Simulation summary

compound & symmetry & case & method & remark & defect formation energy [eV] \\
\hline
Li2CdPd & Fm-3m & neutral Pd-site vacancy, 32-atom supercell, elemental reference states & GGA-PBEsol & - & 1.16 \\
MgGeN2 & R-3m & neutral N vacancy, 28-atom cell, from the pure elements & GGA-PBE & - & 3.21 \\
SrAl4 & I4/mmm & neutral Sr vacancy, 45-atom cell, Al-rich & GGA-PBEsol & doubtful & 1.75 \\
LiCu3 & I4/mmm & neutral Li-site vacancy, Cu-rich limit, 32-atom supercell & GGA-PBE & - & 1.17 \\
Ta2Nb4AsP5 & Cm & neutral As-on-P antisite (site 2 of 5), 36-atom cell, from the pure elements & r²SCAN & - & 0.74 \\
Al6PAs4Sb & P3m1 & neutral antisite P on the Sb sublattice, 48-atom supercell, elemental reference states & PET-OMat-S (machine-learned potential) & - & -1.19 \\
niobium oxide phosphate (NbPO5) & P4/nmm & neutral O-site vacancy (next to 1 P), 28-atom supercell, elemental reference states & WC & doubtful: it includes the strain energy of another functional's geometry & 4.60 \\
Ga4AlAs5 & R3m & neutral Ga vacancy (site 3 of 4), 30-atom cell, from the pure elements & MACE-MPA-0 (machine-learned potential) & - & 2.75 \\
ZrTaC2 & R-3m & neutral N interstitial, 28-atom cell, from the pure elements & GGA-PBE & - & 3.44 \\
SnGeSi & P3m1 & neutral Si-site vacancy (next to 4 Sn), 24-atom supercell, elemental reference states & DFT-LDA & doubtful: it includes the strain energy of another functional's geometry & 1.51 \\
HfTi3O8 & Cmmm & neutral antisite Hf on the Ti sublattice (site 1 of 2), 24-atom supercell, elemental reference states & GGA-PBE & doubtful: it includes the strain energy of another functional's geometry & -1.15 \\
Pb2ZrTiO6 & Pm & neutral O vacancy (next to 2 Ti), 30-atom cell, from the pure elements & MACE-MPA-0 (machine-learned potential) & doubtful: it relaxed to a cell whose proportions differ from the given one's by over 8% & 4.64 \\
Mo2S3Te & P3m1 & neutral S-site vacancy (site 3 of 3), 24-atom supercell, elemental reference states & SevenNet-l3i5+D3(BJ) (machine-learned potential) & - & 3.20 \\
InPS4 & I-4 & neutral S self-interstitial, 30-atom supercell, elemental reference states & r²SCAN & doubtful: it includes the strain energy of another functional's geometry & 0.93 \\
WMoSTe3 & P3m1 & neutral Te self-interstitial, 24-atom supercell, elemental reference states & PET-OMat-S (machine-learned potential) & doubtful: it includes the strain energy of another functional's geometry & 3.94 \\
Al4PAs2Sb & P3m1 & neutral As-site vacancy (site 1 of 2), 32-atom supercell, elemental reference states & GGA-PBE & - & 3.46 \\